compound & space group & case & functional & activation energy for fluorine migration in all three dimensions by the vacancy mechanism, from a machine-learned interatomic potential [eV] \\
\hline
BaPbCo2Fe2F12 & Cc & ion: F, by: vacancy, directions: 3 & a learned potential (on structures that it relaxed and DFT didn't) & 0.38 \\
BaNbF7 & Pa-3 & ion: F, by: vacancy, directions: 3 & a learned potential (on structures that it relaxed and DFT didn't) & 0.94 \\